Simulation summary

formula; space group; theory; remark; result; measured
LuPdPb; P-62m; PBE; -; atomic volume 22.4 Å³ per atom; -
orthorhombic Au4Ca3Ga5Zn2; #71; PBEsol; -; "mean linear thermal expansion coefficient at 300 K (full QHA, PBEsol) 20.5 10⁻⁶/K; PBEsol percentage of the other modes' thermal expansion cancelled at 300 K by phonons that stiffen on expansion 0.0 %; PBEsol thermal expansion mismatch with 21 × 10⁻⁶/K (average linear coefficient at 300 K) 2.9 10⁻⁶/K"; -
orthorhombic AlY2; #62; r²SCAN; -; "density 4.24 g/cm3; E_hull (compound itself excluded from the hull) -2 meV/atom; cohesive energy per atom 4.28 eV atom⁻¹; DOS at E_F 0.78 per eV per atom"; density 4.344 g/cm³ (X-ray density)
ScPt2Zn; Fm-3m; r²SCAN; -; calculated band gap 0.00 eV; -
trigonal Cl7In3Se; #156; HSE06+D3; -; calculated band gap 3.74 eV; -
tetragonal GeO4Tl2Zn; #82; r²SCAN; -; net magnetic moment μ 0.00 μB/atom; -
BiHg2BeF7; P1; r²SCAN; -; atomic volume 15.6 Å³ per atom; -
orthorhombic B2IrV2; #71; r²SCAN; -; "density 10.10 g/cm3; E_hull (compound itself excluded from the hull) 152 meV/atom; cohesive energy per atom 6.42 eV atom⁻¹; DOS at E_F 0.69 per eV per atom"; -
orthorhombic O4SZn; #62; HSE06; -; calculated band gap 6.24 eV; -
orthorhombic FeSeTe; #31; r²SCAN; -; atomic volume 18.8 Å³ per atom; -
YPd2B2C; I4/mmm; r²SCAN; -; room-temperature resistivity 61.2 μΩ cm; -
hexagonal Cu2ILa2; #194; r²SCAN; -; "minimum over directions of the r2SCAN phonon-limited resistivity ρ at 300 K 61.53 μΩ cm; r2SCAN electrical resistivity anisotropy ratio (max/min) 25.73; phonon-limited resistivity at 77 K from the Ziman formula (r2SCAN) 19.97 μΩ cm; r2SCAN phonon-limited TCR at 300 K 0.342 % per K; Drude momentum relaxation time at T = 300 K calculated with r²SCAN 7.6 fs; unscreened plasma frequency ω_p from the r²SCAN functional 2.66 eV"; -
tetragonal F4K2OTi; #99; HSE06; without LO-TO splitting; highest optical phonon frequency at Γ 663 cm^-1; -
triclinic ordered PdBr0.5Cl1.5; #1; r2SCAN+rVV10; -; "density 4.88 g/cm3; E_hull (compound itself excluded from the hull) 5 meV/atom; cohesive energy per atom 3.01 eV atom⁻¹"; -
TlPb2Te2Br; I4/mmm; r2SCAN+rVV10; -; atomic volume 34.9 Å³ per atom; -
TlCuS; P4/nmm; HSE06 with spin-orbit coupling; -; "E_g,dir − E_g (HSE06+SOC) 0.60 eV; decrease in the HSE06 bandgap on including SOC 0.13 eV"; -